Simulation summary

- Li3VS3Se (R3m, rhombohedral): MACE-MPA-0 (machine-learned potential) elastic constant C44 10.61 GPa, Poisson's ratio (Hill) 0.246, longitudinal sound velocity vl (polycrystalline) 3.537 km s⁻¹, transverse elastic wave velocity in the polycrystal 2.051 km s⁻¹, Debye characteristic temperature from elastic data 222.2 K
- PbB2SnO6 (R-3, rhombohedral): MACE-MPA-0 (machine-learned potential) elastic constant C44 39.52 GPa, Poisson's ratio (Hill) 0.314, longitudinal sound velocity vl (polycrystalline) 5.402 km s⁻¹, transverse elastic wave velocity in the polycrystal 2.811 km s⁻¹, Debye characteristic temperature from elastic data 403.1 K
- CsKSe (P4/nmm): PET-OMAD-S (machine-learned potential) elastic constant C44 6.22 GPa, Poisson's ratio (Hill) 0.313, longitudinal sound velocity vl (polycrystalline) 2.582 km s⁻¹, transverse elastic wave velocity in the polycrystal 1.347 km s⁻¹, Debye characteristic temperature from elastic data 133.2 K
- TlSiP (R3m, rhombohedral): PET-OMAD-S (machine-learned potential) elastic constant C44 25.93 GPa, Poisson's ratio (Hill) 0.294, longitudinal sound velocity vl (polycrystalline) 4.091 km s⁻¹, transverse elastic wave velocity in the polycrystal 2.208 km s⁻¹, Debye characteristic temperature from elastic data 253.0 K
- Fr2ZnCdI6 (P-3m1, trigonal): PET-MAD-S 1.6 (machine-learned potential) elastic constant C44 2.14 GPa, Poisson's ratio (Hill) 0.314
- Cd3Mg3S2Se4 (P3m1, trigonal): PET-OMat-S (machine-learned potential) elastic constant C44 14.57 GPa, Poisson's ratio (Hill) 0.347, longitudinal sound velocity vl (polycrystalline) 4.121 km s⁻¹, transverse elastic wave velocity in the polycrystal 1.996 km s⁻¹, Debye characteristic temperature from elastic data 222.2 K
- KBeP (P-6m2, hexagonal): PET-MAD-S 1.6 (machine-learned potential) elastic constant C44 22.72 GPa, Poisson's ratio (Hill) 0.192, longitudinal sound velocity vl (polycrystalline) 6.909 km s⁻¹, transverse elastic wave velocity in the polycrystal 4.266 km s⁻¹, Debye characteristic temperature from elastic data 510.0 K
- RbCdAs (P4/nmm, tetragonal): SevenNet-0 (machine-learned potential) elastic constant C44 7.87 GPa, Poisson's ratio (Hill) 0.249, longitudinal sound velocity vl (polycrystalline) 2.097 km s⁻¹, transverse elastic wave velocity in the polycrystal 1.211 km s⁻¹, Debye characteristic temperature from elastic data 126.9 K
- ScHf2Pt3 (P4/mmm, tetragonal): PET-OMAD-S (machine-learned potential) elastic constant C44 52.31 GPa, Poisson's ratio (Hill) 0.386, longitudinal sound velocity vl (polycrystalline) 3.566 km s⁻¹, transverse elastic wave velocity in the polycrystal 1.536 km s⁻¹, Debye characteristic temperature from elastic data 197.9 K
- EuMg6In2 (P4/mmm, tetragonal): PET-OMat-S (machine-learned potential) elastic constant C44 22.07 GPa, Poisson's ratio (Hill) 0.295, longitudinal sound velocity vl (polycrystalline) 3.837 km s⁻¹, transverse elastic wave velocity in the polycrystal 2.068 km s⁻¹, Debye characteristic temperature from elastic data 233.1 K
- Cd2HgZnSe4 (P-4m2, tetragonal): PET-OMAD-S (machine-learned potential) elastic constant C44 24.64 GPa, Poisson's ratio (Hill) 0.355, longitudinal sound velocity vl (polycrystalline) 3.490 km s⁻¹, transverse elastic wave velocity in the polycrystal 1.655 km s⁻¹, Debye characteristic temperature from elastic data 185.3 K
- NaCa2AgBr6 (R3, rhombohedral): PET-OMat-S (machine-learned potential) elastic constant C44 9.10 GPa, Poisson's ratio (Hill) 0.352, longitudinal sound velocity vl (polycrystalline) 3.083 km s⁻¹, transverse elastic wave velocity in the polycrystal 1.473 km s⁻¹, Debye characteristic temperature from elastic data 156.4 K
- IrPdSi (F-43m, cubic): SOGGA elastic constant C44 63.67 GPa, Poisson's ratio (Hill) 0.336, longitudinal sound velocity vl (polycrystalline) 5.380 km s⁻¹, transverse elastic wave velocity in the polycrystal 2.672 km s⁻¹, Debye characteristic temperature from elastic data 365.5 K
- SrMoSe4 (I41/a, tetragonal): PET-MAD-S 1.6+D3(BJ) (machine-learned potential) elastic constant C44 14.47 GPa, Poisson's ratio (Hill) 0.345, longitudinal sound velocity vl (polycrystalline) 3.305 km s⁻¹, transverse elastic wave velocity in the polycrystal 1.607 km s⁻¹, Debye characteristic temperature from elastic data 175.6 K
- WGeSi (I4mm, tetragonal): PET-OMAD-S (machine-learned potential) elastic constant C44 151.7 GPa, Poisson's ratio (Hill) 0.195, longitudinal sound velocity vl (polycrystalline) 6.020 km s⁻¹, transverse elastic wave velocity in the polycrystal 3.706 km s⁻¹, Debye characteristic temperature from elastic data 503.4 K
- Ti5MoAl2C4 (P3m1, trigonal): SevenNet-l3i5 (machine-learned potential) elastic constant C44 75.89 GPa, Poisson's ratio (Hill) 0.273, longitudinal sound velocity vl (polycrystalline) 7.693 km s⁻¹, transverse elastic wave velocity in the polycrystal 4.298 km s⁻¹, Debye characteristic temperature from elastic data 609.5 K
- Ti2WB2 (P4/mbm, tetragonal): PET-MAD-S 1.6 (machine-learned potential) elastic constant C44 158.9 GPa, Poisson's ratio (Hill) 0.204, longitudinal sound velocity vl (polycrystalline) 6.876 km s⁻¹, transverse elastic wave velocity in the polycrystal 4.193 km s⁻¹, Debye characteristic temperature from elastic data 610.2 K
- ordered GaP0.8Sb0.2 (R3m, rhombohedral): PBEsol elastic constant C44 39.02 GPa, Poisson's ratio (Hill) 0.259, empirical-model Hv 6.367 GPa, longitudinal sound velocity vl (polycrystalline) 5.334 km s⁻¹, transverse elastic wave velocity in the polycrystal 3.043 km s⁻¹, Debye characteristic temperature from elastic data 361.1 K
- Mo2IrNi (I4/mmm, tetragonal): PET-OMat-S (machine-learned potential) elastic constant C44 156.7 GPa, Poisson's ratio (Hill) 0.315, longitudinal sound velocity vl (polycrystalline) 5.643 km s⁻¹, transverse elastic wave velocity in the polycrystal 2.934 km s⁻¹, Debye characteristic temperature from elastic data 404.8 K
- MgScPtAu (F-43m): HISS elastic constant C44 57.20 GPa, Poisson's ratio (Hill) 0.342, longitudinal sound velocity vl (polycrystalline) 3.986 km s⁻¹, transverse elastic wave velocity in the polycrystal 1.954 km s⁻¹, Debye characteristic temperature from elastic data 251.2 K
- LiCdPTe4 (I-4, tetragonal): PET-OMat-S (machine-learned potential) elastic constant C44 3.35 GPa, Poisson's ratio (Hill) 0.347, longitudinal sound velocity vl (polycrystalline) 2.225 km s⁻¹, transverse elastic wave velocity in the polycrystal 1.075 km s⁻¹, Debye characteristic temperature from elastic data 109.6 K
- ordered Ti2.5Hf0.5Sb (P-4m2, tetragonal): PBEsol elastic constant C44 12.75 GPa, Poisson's ratio (Hill) 0.393, longitudinal sound velocity vl (polycrystalline) 4.639 km s⁻¹, transverse elastic wave velocity in the polycrystal 1.949 km s⁻¹, Debye characteristic temperature from elastic data 251.7 K
- Ni3Co4Ge2 (P-3m1, trigonal): PET-OMat-S (machine-learned potential) elastic constant C44 44.44 GPa, Poisson's ratio (Hill) 0.389, longitudinal sound velocity vl (polycrystalline) 5.174 km s⁻¹, transverse elastic wave velocity in the polycrystal 2.204 km s⁻¹, Debye characteristic temperature from elastic data 329.8 K
- LiAlSiSe4 (I-4): PET-OMat-S (machine-learned potential) elastic constant C44 27.18 GPa, Poisson's ratio (Hill) 0.231, longitudinal sound velocity vl (polycrystalline) 3.708 km s⁻¹, transverse elastic wave velocity in the polycrystal 2.194 km s⁻¹, Debye characteristic temperature from elastic data 247.9 K
- CdHgZn2S4 (P3m1, trigonal): PET-OMAD-S+D3(BJ) (machine-learned potential) elastic constant C44 17.97 GPa, Poisson's ratio (Hill) 0.363, longitudinal sound velocity vl (polycrystalline) 4.208 km s⁻¹, transverse elastic wave velocity in the polycrystal 1.951 km s⁻¹, Debye characteristic temperature from elastic data 235.8 K
- Mg3Sc4Ru (P4/mmm, tetragonal): SevenNet-l3i5 (machine-learned potential) elastic constant C44 36.39 GPa, Poisson's ratio (Hill) 0.323, longitudinal sound velocity vl (polycrystalline) 4.997 km s⁻¹, transverse elastic wave velocity in the polycrystal 2.557 km s⁻¹, Debye characteristic temperature from elastic data 305.6 K
- Ag2CdSnSe4 (I-42m): PBEsol elastic constant C44 19.40 GPa, Poisson's ratio (Hill) 0.384, longitudinal sound velocity vl (polycrystalline) 3.509 km s⁻¹, transverse elastic wave velocity in the polycrystal 1.526 km s⁻¹, Debye characteristic temperature from elastic data 170.5 K
- CuRh2Zn (I-4m2): SevenNet-0 (machine-learned potential) elastic constant C44 76.74 GPa, Poisson's ratio (Hill) 0.400, longitudinal sound velocity vl (polycrystalline) 5.066 km s⁻¹, transverse elastic wave velocity in the polycrystal 2.066 km s⁻¹, Debye characteristic temperature from elastic data 291.8 K
- Ti4PdHg (P4/mmm, tetragonal): SevenNet-l3i5 (machine-learned potential) elastic constant C44 56.57 GPa, Poisson's ratio (Hill) 0.409, longitudinal sound velocity vl (polycrystalline) 4.519 km s⁻¹, transverse elastic wave velocity in the polycrystal 1.772 km s⁻¹, Debye characteristic temperature from elastic data 231.7 K
- Li4SrAs2 (R-3m): MACE-MPA-0 (machine-learned potential) elastic constant C44 22.41 GPa, Poisson's ratio (Hill) 0.194, longitudinal sound velocity vl (polycrystalline) 4.903 km s⁻¹, transverse elastic wave velocity in the polycrystal 3.022 km s⁻¹, Debye characteristic temperature from elastic data 370.1 K
- Mg2SiTe4 (I-42m, tetragonal): PET-MAD-S 1.6+D3(BJ) (machine-learned potential) elastic constant C44 18.08 GPa, Poisson's ratio (Hill) 0.321, longitudinal sound velocity vl (polycrystalline) 3.106 km s⁻¹, transverse elastic wave velocity in the polycrystal 1.597 km s⁻¹, Debye characteristic temperature from elastic data 164.8 K
- CsAgH3 (I4/mmm, tetragonal): PET-OMat-S (machine-learned potential) elastic constant C44 10.66 GPa, Poisson's ratio (Hill) 0.230, longitudinal sound velocity vl (polycrystalline) 2.131 km s⁻¹, transverse elastic wave velocity in the polycrystal 1.262 km s⁻¹, Debye characteristic temperature from elastic data 154.6 K